DFT results

Crystal & System & Theory & Remark & Result \\
\hline
α-cristobalite SiO$_{2}$(101) surface with 4.9 single silanol groups per nm² & Hf atom (in C6H18HfN3; bonded to 3 N, and to 2 O of the surface) of the adsorbed product of the step O-H* + HfCp(NMe2)3 → O-Hf(NMe2)3* + CpH, coverage 0.61 per nm² & r2SCAN+rVV10 & the product may have lower forms & shortest bond length Hf-N 2.02 Å; longest bond length Hf-N 2.12 Å; shortest bond length Hf-O (to the surface) 1.98 Å; longest bond length Hf-O (to the surface) 2.54 Å; height above the adsorbate-free surface's top heavy atom 1.3 Å \\
aqueous species Al(C$_{6}$H$_{5}$O)(H$_{2}$O)$_{5}$²⁺ & octahedral, singlet, ligand bound by 1 phenolic O; ligand, in any protonation state: phenolate & ωB97M-V/SMD//B3LYP-D4 with 12 explicit outer waters & - & total intrinsic atomic orbital charge on the outer waters 0.67 e \\